Computed values

- Cs3TlU2Se6 (space group C2/m): r²SCAN+rVV10 net magnetic moment μ 0.00 μB/atom